Computed values

| compound | space group | case | functional | remark | result |
|---|---|---|---|---|---|
| Sb₂TeS₂ | R3m, #160 | - | the study of doping limits (r2SCAN+rVV10, against HSE06's band edges) | - | n-type doping limit below the conduction-band bottom 0.51 eV; p-type doping limit above the valence-band top 0.42 eV |
| LiCuIn₂Te₄ | I-4, #82 | - | r2SCAN | - | volume 31.7 Å³ per atom |
| Na₂MgSi₂O₆ | Fdd2, #43 | - | r2SCAN | - | bulk modulus 65 GPa |
| Sc₁₀Ga₃Sb₃ | P-62m, #189 | - | r2SCAN+rVV10 | - | formation energy -0.82 eV per atom |
| LiTa₁₁Si₂₄ | C2, #5 | - | r2SCAN | - | bulk modulus 183 GPa |
| Sc₆Te₂Se | C2/m, #12 | - | r2SCAN | - | density 4.89 g/cm³; energy above competing phases 28 meV/atom; cohesive energy 4.47 eV/atom; states at Fermi level 0.59 per eV per atom |
| Li6ZnGa2 | Cmcm | - | r2SCAN | - | volume 15.3 Å³ per atom |
| Ti₆Al₇ | R-3m, #166 | - | r2SCAN | - | formation energy -0.41 eV per atom |
| Co2MnSn | Fm-3m | (110) surface | RPBE | - | adsorption energy of H by RPBE -0.691 eV |
| Zn2Si2SbAs3 | C2 | Sn on Sb's site | r2SCAN, against HSE06's band edges | - | defect's deepest level, from the nearer band edge 0.44 eV; defect's acceptor level, above the valence-band top 0.44 eV; defect's classical barrier to capture 1.48 eV; peak energy of the acceptor's emission 0.83 eV |
| Nd₃ErO₆ | R-3, #148 | - | HSE06 | 4f levels left out | computed least direct gap 5.53 eV; computed band gap with spin-orbit coupling 5.48 eV |
| Li12BiFe4O3(HPO4)3(PO4)4(OH) | P1 | - | r2SCAN+U | - | formation energy -2.21 eV per atom |
| CaSn₄Te₅ | R-3m, #166 | - | optB86b-vdW | - | density 5.93 g/cm³; energy above competing phases 23 meV/atom |
| CaAl4 | I4/mmm | - | PBEsol | - | bulk modulus 59 GPa |
| LaSnO | P4/nmm, #129 | (102) surface plane | r2SCAN | - | adsorption energy of whole CH4 in r2SCAN -0.17 eV |
| LiBaP | P63/mmc | - | HSE06 | - | volume 25.4 Å³ per atom |